{"compound": "ScNbAl2", "space_group": "#123", "method": "r2SCAN", "B0 [GPa]": 113}
{"compound": "Ni3Sn-type MoRh3", "method": "r2SCAN", "B0 [GPa]": 297}
{"compound": "V4Ru5Ga", "space_group": "#123", "method": "r2SCAN", "B0 [GPa]": 251}
{"compound": "MgRh3Ga2", "space_group": "P4/mmm", "method": "r2SCAN", "B0 [GPa]": 175}
{"compound": "Sc2Rh4ZnSn", "space_group": "#166", "method": "r2SCAN", "B0 [GPa]": 172}
{"compound": "K2Sr3Br8", "space_group": "#12", "method": "r²SCAN+rVV10", "B0 [GPa]": 15}
{"compound": "YTi2Sn", "space_group": "#63", "method": "r2SCAN", "B0 [GPa]": 87}
{"compound": "TaRh2Cu", "space_group": "P4/mmm", "method": "r2SCAN", "B0 [GPa]": 251}
{"compound": "Mg2PdAu4Zn", "space_group": "#123", "method": "r2SCAN", "B0 [GPa]": 122}
{"compound": "Zn2InRuO6", "space_group": "C2/c", "method": "r2SCAN", "B0 [GPa]": 158}
{"compound": "Y4AgZnAl2", "space_group": "#166", "method": "r2SCAN", "B0 [GPa]": 68}
{"compound": "SrMgPt2In", "space_group": "I-4m2", "method": "r2SCAN", "B0 [GPa]": 86}
{"compound": "Zr2Mn3Fe", "space_group": "#40", "method": "r2SCAN", "B0 [GPa]": 86}
{"compound": "YSc2GaC", "space_group": "#123", "method": "r2SCAN", "B0 [GPa]": 98}
{"compound": "Pd2CuSi4", "space_group": "#166", "method": "r2SCAN", "B0 [GPa]": 142}
{"compound": "La2Zn2Si", "space_group": "C2/m", "method": "r2SCAN", "B0 [GPa]": 51}
{"compound": "Ti2Mn2RhIrGe2", "space_group": "#115", "method": "r2SCAN", "B0 [GPa]": 231}
{"compound": "Ni5InAs", "space_group": "P4/mmm", "method": "r2SCAN", "B0 [GPa]": 175}
{"compound": "Y3Pt4Al7", "space_group": "C2/m", "method": "r2SCAN", "B0 [GPa]": 123}
{"compound": "Ca3ScGa4", "space_group": "#123", "method": "r2SCAN", "B0 [GPa]": 49}
{"compound": "HfPd6Al5", "space_group": "#71", "method": "r2SCAN", "B0 [GPa]": 168}
{"compound": "LiTaO3 (lithium tantalate)", "space_group": "#62", "measured": "LiTaO3 (R3c): bulk modulus 125.9 GPa (single crystal, 298 K, constant E, Reuss value from measured single-crystal elastic constants)", "method": "r2SCAN", "B0 [GPa]": 88}
{"compound": "K2PtAs2", "space_group": "#63", "method": "r²SCAN+rVV10", "B0 [GPa]": 26}
{"compound": "Ba3Sr4In", "space_group": "#123", "method": "r2SCAN", "B0 [GPa]": 13}